Crystal	Symmetry	Theory	Result
AlTlTe2	#140	HSE06	calculated lowest direct bandgap 1.09 eV; crystal density 6.35 g/cc; energy above the lowest-energy combination of other phases -90 meV per atom
potassium metaperiodate	#141	r2SCAN	total magnetic moment per atom 0.00 μ_B/atom
Hf3Pd2CuAl3	P-62m	r2SCAN	shear modulus 53 GPa; Young modulus 143 GPa
K2Hg3Ge2S8	C2	PBE	total magnetic moment per atom 0.00 μ_B/atom
Mo2O5	P21/m	r²SCAN+U	total magnetic moment per atom 0.00 μ_B/atom
LaO3	#63	r2SCAN	total magnetic moment per atom 0.25 μ_B/atom
AlBeAsTe	#29	r²SCAN+rVV10	cell volume per atom 22.6 Å³/atom
MgTiN2	R-3m	HSE06	calculated bandgap energy 1.29 eV